DFT results

According to DFT-HSE06, a nearest-neighbor V_Ga–S_O pair in beta-Ga2O3 (4 O around the Ga site (mean 1.84 Å) and 3 Ga around the O site (mean 1.87 Å), M = 1 μ_B for charge 0, 0 μ_B for charge -1) (remark: the same atoms are lower as another defect; such energies were too low in their lab check) has a vertical photoionization energy (electron release from charge -1) of 2.45 eV. At the DFT-PBEsol level, the band of the O-C stretch of CH3 bonded to O (mixed with the Hf-O stretch of O bonded to C and Hf; the highest in wavenumber of 3 such; one mode per cell) at the reacting site before the step O-Hf(OMe)3* + H2S → O-Hf(OMe)2(SH)* + MeOH (earlier: Hf(OMe)4 monomer binds at O-H and loses OMe as MeOH) on (101) surface of α-cristobalite SiO2 with 4.9 Q³ silanols/nm² (1.6 nm² supercell) (remark: such values missed their lab check in r2SCAN+rVV10) shows a harmonic wavenumber of 1210 cm-1. At the HSE06-D3(BJ) on r²SCAN+rVV10 geometries level, a SnSSe/PtSe2 van der Waals bilayer in AbC BcA stacking, upper SnSSe layer with Se facing PtSe2, S facing vacuum and Sn in between (bottom-up stacking notation, uppercase anions, strained into a commensurate 1×1 cell) (remark: not checked against measurements; sensitive to the layer spacing, which this method didn't relax) shows an energy relative to AbC AbC stacking of -3.79 meV per unit cell. At the rev-vdW-DF2//r²SCAN+rVV10 level, the reaction HI(g) → I(surface) + 1/2 H2(g) on initially bare Rh(111), after adsorbing 4.0 I per nm² (0.75 nm² cell) (remark: r2SCAN+rVV10 missed its lab check; r2SCAN+rVV10's magnetism here may be an artefact) shows a mean reaction energy (from zero up to this coverage) of -2.19 eV. According to HSE06-D3(BJ) on r²SCAN+rVV10 geometries, the SnS2(1L)/Ga2Se3(1L) stack (polar Ga2Se3, α-In2Se3 prototype) (1×1/1×1 stacking, polar layer strained to match, polarization pointing toward SnS2 on its tetrahedral side) (remark: not checked against measurements; rough, as the gap is nearly or fully closed) has an electrostatic potential step (vacuum above minus below) of 1.386 V. According to LAK on r²SCAN geometries, an O atom (bonded to 3 Ga at 1.89 to 1.92 Å) in gallium zinc oxide (amorphous, 1 Ga per 1 Zn) (defect-free quenched configuration #3) (remark: such values missed their lab check; a learned potential made the glass) has a quadrupole coupling C_Q of ¹⁷O of 5.47 MHz. According to rev-vdW-DF2, Hf(MeCp)2(NH2) adsorbed on Hf/N-terminated HfN(100) has a shortest bond from adsorbate Hf to surface N of 2.41 Å, a shortest bond from adsorbate Hf to surface Hf of 3.38 Å, a shortest bond from adsorbate C to surface Hf of 2.65 Å, a shortest bond from adsorbate H to surface Hf of 2.24 Å, a shortest bond from adsorbate N to surface Hf of 2.21 Å and a longest Hf-C bond length within the adsorbate of 2.63 Å. According to PBE0-D3(BJ) on r²SCAN+rVV10 geometries, the reaction Al-O + HCl → Al-Cl + H-O of one molecule with one Al-O bond in amorphous-phase LaAlO3 (for cleavage of one typical Al–O bond of length 1.76 Å, Al center bound to 4 O, departing O bound to 2 Al and 1 La, angles at O of 120° and 134° to the bond) (remark: a learned potential made the glass; the molecule falls apart with no barrier; the attacked bond doesn't fully break) has a calculated gap of the cell at Γ (in the product) of 5.89 eV. At the HSE06 at r²SCAN's lattice level, a nearest-neighbor Si_Ga–Mg_Ga pair in cubic GaAs (charge 0, Cs symmetry, local vibrational mode: the highest of 6) shows a harmonic wavenumber (64-site cell, one k-point) of 401 cm-1. At the DD-r²SCAN level, Li on Zn's site next to N on O's site in InGaZnO4 in P2/m (with its cations ordered, on the O site with 2 Ga + 2 Zn neighbours at a mean 2.03 Å, net spin 1 μB at charge -1 and 0 μB at charge -2) (remark: the pair isn't bound at some charges; such barriers missed their lab check, and real ones can be far lower) shows a classical capture barrier from the configuration-coordinate curves (electron capture at charge -1) of 0.18 eV, a Marcus capture barrier (electron capture at charge -1) of 0.18 eV, a classical capture barrier from the configuration-coordinate curves (hole capture at charge -2) of 1.22 eV and a Marcus capture barrier (hole capture at charge -2) of 0.81 eV. According to HSE06 (relaxed in HSE06), one F atom replacing one O atom in amorphous In-Zn oxide (In:Zn atomic ratio 1:2) (where the host O had one 1.88 Å bond to Zn and two bonds to In of 2.03 and 2.05 Å) (remark: a learned potential made the glass; not checked against measurements; one site in one model) has a Fermi level, counted upwards from the conduction band minimum, at which the ion takes two electrons and parts into a neutral O vacancy and a distant ion (charge +1) of 0.36 eV. At the RPBE//rev-vdW-DF2 level, Ru(dmpd)2 adsorbed on Ru(10-15) precovered with 1.2 dmpd per nm² (1.69 nm² cell, dmpd: 2,4-dimethylpentadienyl) (remark: the same calculation in rev-vdW-DF2 missed its lab check on clean surfaces; an adsorbed state may be short-lived) shows an adsorption energy (negative if bound) of 0.98 eV and a change in adsorption energy from the clean surface (positive if weaker) of 2.26 eV. At the DFT-r2SCAN level, a Zn atom (bonded to 4 O and 1 H; to 4 O without the defect; 2.23 Å from the defect) at interstitial H (charge -1; as H on metal; nearest metals Zn at 1.7 Å, In at 1.9 Å, Zn at 2.2 Å, Zn at 3.3 Å and In at 3.5 Å) in amorphous In-Ga-Zn oxide (In:Ga:Zn = 5:1:6) (remark: not checked against measurements; a learned potential made the glass; usually not the lowest form at this charge; without the cell's charged background, about 0.2 eV higher per unit of positive charge; with the core hole its sign may differ) shows an initial-state Zn 1s binding-energy shift (relative to its element's mean in the defect-free film) of 0.01 eV and an initial-state Zn 1s binding-energy shift (relative to the same atom without the defect) of -0.06 eV. At the DFT-PBEsol level, vacancy-assisted diffusion of substitutional Zr on Ta sites in rock-salt TaC in Fm-3m (path: the lowest for long-range travel) (remark: a rival form or path lies close; not checked against measurements) shows a lowest principal value of the saddle's elastic dipole less the ground state's orientation average (positive if it expands the crystal) of -1.2 eV, a middle principal value of the saddle's elastic dipole less the ground state's orientation average (positive if it expands the crystal) of 10.8 eV and a highest principal value of the saddle's elastic dipole less the ground state's orientation average (positive if it expands the crystal) of 37.2 eV. At the ωB97M-V//ωB97X-D3(BJ) level, the gas-phase dissociation SeH(OSiMe3)⁻ → SeH + OSiMe3⁻ (remark: not checked against measurements) shows a dissociation energy at 0 K of 0.71 eV. According to PBEsol on HSE06 geometries, a nearest-neighbor V_N–Si_Al pair in wurtzite AlN (charge -1, spin 1/2, about Cs symmetry, nucleus: Si with 3 N at 1.83 to 1.87 Å, part of the defect, 2.78 Å from the atom with the most spin) has a net spin on the atom (in its Voronoi cell) of 0.081 electrons. According to DD-RSH-CAM, the point defect Sn_Se in tetragonal MgZnSe2 in P-4m2 (alloy with ordered site occupancies) (remark: a charge may not be stable) has a transition level above valence band (+3/+2) of 1.40 eV, a transition level below conduction band (+3/+2) of 2.35 eV, a transition level above valence band (+2/+1) of 1.43 eV and a transition level below conduction band (+2/+1) of 2.32 eV. According to DFT-r2SCAN, zinc blende AlN with In on 12.5% of the cation sites and La on 12.5% of the cation sites (stress-free, one quasi-random Al36In6La6N48 cell) (remark: the same calculation in HSE06 missed its lab check) has a calculated band gap (counting any defect levels) of 2.35 eV. At the rev-vdW-DF2 level, the reaction SiH3N(CH3)2* → SiH2N(CH3)2* + H* on Ni-terminated δ-Ni2Si(100) (axes b < a < c) precovered with 3.8 N(CH3)2 per nm² (1.05 nm² surface supercell) (remark: this method missed its lab check on clean surfaces' barriers; the surface itself rearranges; the layer rearranges into a higher form than its reference, and a lower one may exist) shows an activation barrier from the adsorbed reactant of 0.14 eV, an energy of the transition state relative to the gas-phase reactant of -1.20 eV and an energy of the transition state less that on the clean surface, both relative to the gas of 0.90 eV. According to r²SCAN+rVV10, the reaction O-H* + ZrCp(NMe2)3 → O-Zr(C5H5)(NMe2)2* + HNMe2 (first ligand exchange) on hydroxylated bixbyite In2O3(111) (3.4 bridging OH nm⁻²) (surface cell area 1.78 nm²) has a H-N distance at the transition state (a bond that the reaction forms) of 1.36 Å, a Zr-O distance at the transition state (a bond that the reaction forms) of 2.10 Å, a O-H distance at the transition state (a bond that the reaction breaks) of 1.16 Å, a Zr-N distance at the transition state (a bond that the reaction breaks) of 2.28 Å and a lower bound on the transition state's imaginary frequency of 551 cm-1. According to r²SCAN+rVV10, initially bare diamond(100), with symmetric dimers (2×1), after adsorbing 7.9 HCl per nm² (1.01 nm² cell) (remark: r2SCAN+rVV10's magnetism here may be an artefact) has a mean Bader charge (added Cl bonded to 1 C) of -0.26 e and a mean Cl-C bond length (added Cl bonded to 1 C) of 1.789 Å. According to r²SCAN ΔSCF, a nearest-neighbor Li_i–In_Ge pair in diamond-cubic Ge (at the measured lattice, charge 0, atom: Li with 9 Ge at 2.57 to 2.87 Å and 1 In at 2.59 Å, part of the defect) (remark: such values missed their lab check, which had only other elements; one k-point can split like atoms by about 0.3 eV) has a core-level Li 1s binding-energy shift (relative to interstitial Li at charge +1) of -0.35 eV, an initial-state part of the Li 1s shift (relative to interstitial Li at charge +1) of -0.35 eV and a final-state (screening) part of the Li 1s shift (relative to interstitial Li at charge +1) of 0.00 eV. According to DFT-r2SCAN, N diffusion along the Σ17 (410)[001] symmetric tilt grain boundary in fcc Cu (remark: this method missed its lab check) has a migration barrier of the interstitial N (along [001]) of 0.61 eV and a migration barrier of the interstitial N (along [1-40]) of 1.49 eV. According to PBEsol ΔSCF on r²SCAN+rVV10 geometries, a Si atom (bonded to 3 H and Cl) of intact adsorbed SiH3Cl on Ir(111), with a quarter layer of O in fcc hollows (2×2) (coverage 0.98 per nm²) (remark: not checked against measurements; at best metastable, as a reacted form is lower) has a core-level Si 2p3/2 binding-energy shift (relative to Si bonded to 3 H and Cl in gaseous SiH3Cl, after adding the adsorbate-free surface's work function) of -1.23 eV.